First-principles data

NaLuSb2O6 (R3, rhombohedral) was studied in r²SCAN+D3(BJ)-ATM, where its volume equals 14.2 Å³ per atom.
Ca3AlO (Pm-3m, cubic) (+0.5% uniaxial strain along [110]) was studied in SOGGA (remark: doubtful: the k-mesh, or the interpolation on it, may be too coarse; without LO-TO splitting), where its highest zone-center phonon frequency equals 287 cm⁻¹.
Ta2TiGeSi5 (C2, monoclinic) was studied in r2SCAN, where its volume equals 14.5 Å³ per atom.
ZrW2S2Se4 (C2, monoclinic) was studied in r²SCAN+rVV10, where its density of states within about 0.2 eV of the Fermi level equals 0.616 states/eV per atom.
Within PBEsol, NbWB (Cmcm, orthorhombic) (remark: without LO-TO splitting) is found to have a highest zone-center phonon frequency of 617 cm⁻¹.
Within CHGNet 0.3.0 (machine-learned potential), CsInBr2 (R-3m, rhombohedral) (+0.75% biaxial strain in the (0001) plane) is found to have a volume of 43.7 Å³ per atom.
NbB4 (Immm, orthorhombic) (on the lattice of CrB4) was studied in HSE06, where its theoretical band gap equals 0.00 eV.
Within r²SCAN+rVV10, NaZnCdGaO4 (I-4) (remark: doubtful: it relaxed to a cell whose proportions differ from the given one's by over 8%) is found to have a formation energy of -1.74 eV per atom.
Within optPBE-vdW, Sr4SSe3 (R-3m) is found to have a theoretical band gap of 2.31 eV.
Within r2SCAN, IrRh3 (Pmmm) is found to have a lattice constant a of 2.693 Å, a lattice constant b of 3.812 Å, a lattice constant c of 5.388 Å, a density of 15.04 g/cm³ and a mean distance to the nearest neighbour of 2.684 Å.
Within MACE-MPA-0 (machine-learned potential), EuMn2Sb2 (P3m1, trigonal) is found to have a formation energy of -0.24 eV per atom.
HfVSi2O7 (C2) (at 3 GPa) was studied in PET-OMat-S (machine-learned potential), where its volume equals 11.8 Å³ per atom.
Within LDA, MnNi3S4 (P-43m, cubic) (-2.25% biaxial strain in the (110) plane) is found to have a density of states within about 0.2 eV of the Fermi level of 0.526 states/eV per atom.
Rb2SeCl6 (Fm-3m, cubic) (on the lattice of Rb2SnCl6) was studied in HSE06+BSE, where its binding energy of the lowest direct exciton equals 1.149 eV and its energy of the lowest bright exciton equals 2.672 eV.
Within PBEsol, AgAlSiSe4 (I-4) is found to have a hole mass (harmonic mean over directions) of 1.104 m_e, a shear modulus (Hill average) of 17.14 GPa, a Young's modulus (Hill average) of 44.42 GPa, an elastic constant C11 of 54.34 GPa and an elastic constant C12 of 18.56 GPa.
In the lab, ScAlO3 (orthorhombic perovskite, Pnma) shows a bulk modulus of 218 GPa (298 K). ScAlO3 (R-3, rhombohedral) was studied in PBEsol, where its bulk modulus equals 209 GPa.